The ligand transfer F* + AlCl(CH3)2 → Cl* + AlF(CH3)2, which hands Cl to a top Al atom (originally bonded to 5 F) on α-AlF3(01-12) (CN = 5 site) (1.92 nm² cell) was studied in ωB97M-V//r2SCAN+rVV10 (remark: not checked against measurements; the ligand ends on another atom), where its E_rxn, isolated reactants to isolated products equals 0.10 eV.